r2SCAN on r2SCAN+rVV10 geometries gives a C atom (in C5H7O2; bonded to 3 H and C; C-C 1.48 Å) of reacted acetylacetone (enol) (split into C5H7O2 (on Si) and H (on O)) on dehydrated amorphous SiO2 with strained, exposed Si sites and 1.4 free OH/nm² (0.69 nm⁻² coverage) (remark: one small patch, and a learned potential made the glass; the surface is metastable, as it has a lower form; other products may be lower) a Bader charge of C (ground state) of 0.04 e, a Bader charge of C (with the core hole, counting its charge) of -1.12 e and an adsorbate's gain of Bader electrons with the core hole (which overstates the charge transfer) of 0.09.